Calculated properties

| Crystal | Space group | Theory | Electron effective mass [electron masses] |
|---|---|---|---|
| C9H23N3Si | No. 2 | r2SCAN+rVV10 | 1.10 |
| diboron trisulfide (B2S3) | No. 9 | r2SCAN | 0.72 |
| InSbSeS2 | No. 11 | r2SCAN+rVV10 | 0.34 |
| TlTi2Cl6 | No. 12 | r2SCAN+U+rVV10 | 5.30 |
| Ca5SnBr12 | C2/m | r2SCAN+rVV10 | 1.70 |
| C13H9N3O | No. 9 | r2SCAN+rVV10 | 2.70 |
| CsRbBeF4 | No. 11 | r2SCAN | 0.52 |
| Ba3ZnU2O9 | No. 164 | r2SCAN+U | 5.00 |
| Ac(CN2)F | No. 11 | r2SCAN | 0.95 |
| Na2TlPaTe4 | P2/m | r2SCAN+rVV10 | 11.00 |
| K3CmO3 | No. 74 | r2SCAN | 0.57 |
| K3Ce2PuTe6 | No. 12 | r2SCAN+rVV10 | 44.00 |
| Tl2VBrCl5 | No. 44 | r2SCAN+U+rVV10 | 2.90 |
| Rb2AcSbTe4 | No. 10 | r2SCAN+rVV10 | 0.28 |
| CsRbAsP2 | No. 69 | r2SCAN+rVV10 | 0.56 |
| C12H10Mn2N4O10 | No. 14 | r2SCAN+rVV10 | 16.00 |
| Cs2MgBe2S4 | No. 12 | r2SCAN | 0.74 |
| LuBiO3 | No. 161 | r2SCAN | 0.77 |
| NaIn2UCl6 | No. 146 | r2SCAN+U | 1.00 |
| KCo2SbCl8 | No. 148 | r2SCAN+U+rVV10 | 12.00 |
| Na2YMoO4(PO4) | No. 73 | r2SCAN | 4.70 |
| Tl3BS4 | No. 5 | r2SCAN+rVV10 | 0.47 |
| KCuBr2 | No. 63 | r2SCAN+rVV10 | 0.33 |
| BaSrAm2O6 | No. 11 | r2SCAN | 4.30 |
| FrCuCl4 | No. 15 | r2SCAN+rVV10 | 1.50 |
| NaSH·H2O | No. 12 | r2SCAN+rVV10 | 0.45 |
| MgCd3O4 | Pmmm | r2SCAN | 0.20 |
| Na2BiIO6 | No. 14 | r2SCAN | 0.61 |
| C20H20CoN2O8 | P-1 | r2SCAN+rVV10 | 3.60 |
| KAgHF6 | No. 1 | r2SCAN | 49.00 |
| Tl2LaYS4 | No. 10 | r2SCAN+rVV10 | 1.20 |
| C23H14O | No. 2 | r2SCAN+rVV10 | 2.70 |